Calculated properties

compound & method & remark & activation energy relative to the separately adsorbed reactants [eV] \\
\hline
*Rh(CH2CHCH2)2 + *O → *Rh(CH2CHCH2) + *CH2CHCH2O on Rh(111) & optB88-vdW//rev-vdW-DF2 & the same calculation in rev-vdW-DF2 missed its lab check; only an estimate, as no saddle converged & 1.36 \\
*CHC(C)O + *O → *CC(C)O + *OH on Mo(111) & r2SCAN+rVV10//rev-vdW-DF2 & the same calculation in rev-vdW-DF2 missed its lab check & 2.03 \\